gas-phase dissociation c-C4H3F5 → C4H3F4 (SMILES F[C]1CC(F)C1(F)F) + F, parent molecule: 1,1,2,2,3-pentafluorocyclobutane
functional: CCSD(T)//ωB97X-D3(BJ)
remark: not checked against measurements
ΔE_diss(0 K): 5.09 eV

gas-phase dissociation ScH(iPr)2 → ScH(iPr) + iPr
functional: CCSD(T)//ωB97X-D3(BJ)
remark: not checked against measurements
ΔE_diss(0 K): 2.84 eV

gas-phase dissociation Sb(OH)(OiPr)2 → Sb(OH)(OiPr) + OiPr
functional: B2GP-PLYP-D3(BJ)//ωB97X-D3(BJ)
remark: not checked against measurements
ΔE_diss(0 K): 3.44 eV

gas-phase dissociation AlMe2(StBu) → AlMe2 + StBu
functional: CCSD(T)//ωB97X-D3(BJ)
remark: not checked against measurements
ΔE_diss(0 K): 4.02 eV

the gas-phase dissociation MnCp(CO)2(CNMe) → MnCp(CO)2 + CNMe, CNMe: methyl isocyanide
functional: B2GP-PLYP-D3(BJ)//ωB97X-D3(BJ)
remark: not checked against measurements; the double hybrid and the other functionals disagree; a ground state's spin is unsure; spin-contaminated
ΔE_diss(0 K): 3.23 eV

gas-phase TaCl4(CF3COCHCOCF3) → TaCl4 + CF3COCHCOCF3, hfac: hexafluoroacetylacetonato
functional: B2GP-PLYP-D3(BJ)//ωB97X-D3(BJ)
remark: not checked against measurements
ΔE_diss(0 K): 4.59 eV

gas-phase dissociation Nb(SiMe3)Cl4 → Nb(SiMe3)Cl3 + Cl
functional: ωB97M-V//ωB97X-D3(BJ)
remark: not checked against measurements
ΔE_diss(0 K): 3.28 eV

gas-phase dissociation BPhCl2 → BPhCl + Cl
functional: B2GP-PLYP-D3(BJ)//ωB97X-D3(BJ)
remark: not checked against measurements
ΔE_diss(0 K): 5.17 eV